Computed values

When tetragonal ZnCu2Ir (I4/mmm) is calculated with r²SCAN, the ρph(300 K) in the ab plane is 10.63 μΩ cm, the c-axis electron-phonon resistivity at 300 K is 12.13 μΩ cm, the λep is 0.220 and the electron mean free path at 300 K is 10.26 nm.
We ran PET-MAD-S 1.6 (machine-learned potential) on rhombohedral InLuSe2 (R3m) (-1% biaxial strain in the (0001) plane) and found that its volume is 27.3 A^3/atom.
When orthorhombic ordered Ga0.8Al0.2P (Imm2) is calculated with PBEsol, the theoretical smallest direct gap is 1.571 eV.
We ran r²SCAN on tetragonal In2FeMn (P4/mmm) and found that its magnetic moment per atom is 1.53 μB/atom.